First-principles data

double perovskite CuIrSr<sub>2</sub>O<sub>6</sub>
functional: GGA-PBEsol
remark: not the ground state
theoretical E<sub>g</sub>: 0.00 eV

Re<sub>3</sub>Ti<sub>5</sub> (Pmm2)
functional: SG4
electronic density of states near the Fermi level (within about 0.4 eV): 1.189 states/eV per atom

InZr<sub>5</sub> (Cmmm), (010) face, 20.4 Å thick film
functional: MACE-MPA-0 (machine-learned potential)
surface energy: 1.56 J/m2

ZnMgSi<sub>2</sub>P<sub>4</sub> (I-4), gold-on-magnesium substitution, sublattice concentration 1/5
functional: LDA
theoretical largest eigenvalue gap in the neighborhood of the Fermi level: 0.886 eV
theoretical energy separation between the highest filled and lowest empty states: 0.000 eV

CsScMo2O8 (P-3m1), Ta substituting for Mo, 1 in 6
functional: r²SCAN
net spin magnetization integrated over the cell: 1 μB
maximum local spin moment: 0.476 μB

BeH2 (I-42d), (110) surface, 13.9 Å film
functional: PBEsol+D3
surface energy: 1.20 J/m2

CdMgSSe (Pmn2<sub>1</sub>), (110) face, 10.8 Å thick film
functional: sX-LDA
electron affinity χ: 4.13 eV

Sc<sub>5</sub>SiS<sub>4</sub> (I4/m)
functional: MS-B86bl
remark: doubtful: it includes the strain energy of another functional's geometry
formation energy: -1.64 eV atom⁻¹

Fe<sub>2</sub>B (I4/mcm)
functional: PBEsol+DMFT
largest long-lived d-shell local moment in the paramagnetic state: 0.845 μB
maximum short-time (τ = 0) d-shell moment: 1.925 μB

IrNi6Cu (P4/mmm)
functional: GGA-PBEsol
electronic density of states near the Fermi level (within about 0.4 eV): 1.515 states/eV per atom
near-E<sub>F</sub> spin polarization: -18.92 %
maximum local spin moment: 0.426 μB

Sb<sub>3</sub>Se<sub>2</sub> (R-3m), neutral antimony self-interstitial, 35-atom host supercell
functional: v2-sregTM
electronic density of states near the Fermi level (within about 0.4 eV): 0.360 states/eV per atom

La8CoCu2 (C2/m), Ni substituting for Cu, 1 in 6
functional: r²SCAN
cell length a: 19.30 angstrom
unit cell dimension b: 3.972 angstrom
lattice constant c: 8.863 angstrom
average bond length at the dopant site (7 nearest neighbors): 2.962 angstrom
relative change in volume per atom: -0.511 %

Mo<sub>5</sub>Se<sub>9</sub>Te (Cm), two-dimensional (2D) nanosheet, N = 2 layers
functional: rev-vdW-DF2
remark: doubtful
electron affinity χ: 4.38 eV

rock-salt MgSe, nickel-on-magnesium substitution, sublattice concentration 1/27
functional: r2SCAN+rVV10
ΔE<sub>sub</sub>: 2.76 eV

Ti2W2CN (I-4m2), (100) surface, 8.4 Å film
functional: HSE
theoretical E<sub>g</sub>: 0.00 eV

CoFe<sub>3</sub>Mn (Imm2)
functional: PET-OMat-S (machine-learned potential)
volume: 11.0 Å³/atom

NiK<sub>2</sub>Cs<sub>2</sub>O<sub>4</sub> (Cm)
functional: r²SCAN
magnetic moment per atom: 0.22 Bohr magnetons per atom

Al<sub>7</sub>Ag (Fm-3m), palladium-on-silver substitution, sublattice concentration 1/4
functional: r²SCAN
cell length a: 7.990 angstrom
average bond length at the dopant site (12 nearest neighbors): 2.785 angstrom
relative change in volume per atom: -1.079 %

TiVSi<sub>4</sub> (F222), (110) face, 6.0 Å thick film
functional: GGA-PBEsol
magnetic moment per atom: 0.19 Bohr magnetons per atom

ZrHfS<sub>2</sub>Se<sub>2</sub> (P2/m), bismuth-on-selenium substitution (next to 3 Zr), sublattice concentration 1/8
functional: SCAN+rVV10
theoretical energy separation between the highest filled and lowest empty states: 0.000 eV

Sc<sub>2</sub>SiS, slab cut parallel to the (11-20) plane, film thickness ~7 Å, {110}-oriented with respect to the parent cubic axes
functional: HSE
electronic density of states near the Fermi level (within about 0.2 eV): 0.321 states/eV per atom

MgNi2In (P4/mmm), neutral Ni vacancy, 32-atom cell
functional: HSE
electronic density of states near the Fermi level (within about 0.4 eV): 0.387 states/eV per atom

FeNiGa6 (Pmn21)
functional: SCAN+rVV10
remark: doubtful: it includes the strain energy of another functional's geometry
formation energy: -0.20 eV atom⁻¹

AlScO<sub>3</sub> perovskite
functional: DD-RSH-CAM
theoretical largest eigenvalue gap in the neighborhood of the Fermi level: 8.503 eV
theoretical energy separation between the highest filled and lowest empty states: 8.503 eV

SnTiScNaO<sub>6</sub> (R3)
functional: HSE
remark: doubtful: it includes the strain energy of another functional's geometry
mixing enthalpy with respect to R3 NaScTi<sub>2</sub>O<sub>6</sub> and R3 NaScSn<sub>2</sub>O<sub>6</sub>: -2.240 meV/atom

Pd2Ag5 (C2/c)
functional: PET-OMat-S (machine-learned potential)
arithmetic mean of the Voigt and Reuss shear moduli: 33.17 GPa
VRH Young's modulus: 90.07 GPa
Voigt-Reuss-Hill Poisson ratio ν<sub>VRH</sub>: 0.358
polycrystalline longitudinal sound velocity: 3.780 km s⁻¹
transverse wave speed c<sub>T</sub> in a polycrystalline solid: 1.779 km s⁻¹
elastic Debye temperature θ<sub>D</sub>: 231.7 K

Ga<sub>2</sub>Co<sub>3</sub>Fe<sub>3</sub> (Pmmm), platinum-on-iron substitution (next to 4 Fe and 4 Ga), 16.7% Pt-doped
functional: r²SCAN
cell length a: 4.049 angstrom
unit cell dimension b: 4.048 angstrom
lattice constant c: 5.875 angstrom
average bond length at the dopant site (8 nearest neighbors): 2.574 angstrom
relative change in volume per atom: 2.488 %

SnMgCs<sub>2</sub>Te<sub>4</sub> (I-42m), barium-on-cesium substitution, sublattice concentration 1/8
functional: GGA-PBEsol
theoretical largest eigenvalue gap in the neighborhood of the Fermi level: 0.755 eV
theoretical energy separation between the highest filled and lowest empty states: 0.000 eV

La2Pd2In (P4/mbm), (100) surface, 7.8 Å film
functional: MACE-MPA-0 (machine-learned potential)
surface energy: 0.96 J/m2

PdGdSb, slab cut parallel to the (10-10) plane, thickness t ≈ 8 Å
functional: r²SCAN
electronic density of states near the Fermi level (within about 0.2 eV): 0.226 states/eV per atom
near-E<sub>F</sub> spin polarization: 57.29 %
maximum local spin moment: 6.823 μB

Cd<sub>3</sub>PbS<sub>4</sub> (Cm), nitrogen-on-sulfur substitution (next to 3 Cd), sublattice concentration 1/16
functional: r2SCAN+rVV10
remark: doubtful: it includes the strain energy of another functional's geometry
ΔE<sub>sub</sub>: 3.33 eV

CdK<sub>2</sub>GeSe<sub>4</sub> (I-4)
functional: HSE
theoretical E<sub>g</sub> (direct): 2.533 eV